DFT results

Formula	Space group	Functional	Electron mass (in the ab plane) [m_e]	Electron mass (along c) [m_e]
TlTbCdCl6	P-31c, #163	r2SCAN+rVV10	0.63	1.6